First-principles data

compound; space group; system; theory; plasma frequency of the conduction electrons [eV]
WHfSi; P6̄2m; -; r2SCAN, from the optical spectrum; 2.96
PdNa₂P; Cmcm; -; r2SCAN, from the optical spectrum; 2.74
NaCd4O5; Immm; -; r2SCAN+rVV10, from the optical spectrum; 2.24
Pt₅Mn₃; Cmmm; -; r2SCAN, from the optical spectrum; 4.51
Nb₇Ta₃; C2/m; -; r2SCAN, from the optical spectrum; 7.59
Mo₂VTi₂; R3̄m; -; r2SCAN+rVV10, from the optical spectrum; 4.43
Pd4Te; Fdd2; -; r2SCAN, from the optical spectrum; 3.45
Cs₆SiS₄; P6₃mc; -; r2SCAN+rVV10, from the optical spectrum; 1.15
Pt₂PbTe₃; P3̄m1; -; r2SCAN, from the optical spectrum; 3.56
Mo4BeC2; Cmcm; -; r2SCAN, from the optical spectrum; 3.85
UCu₃K₂S₅; Cmcm; -; r2SCAN+rVV10, from the optical spectrum; 1.17
La₃SrTe₄; Cmmm; wavelength: 633, thickness: 10; PBEsol, from the optical spectrum; 3.87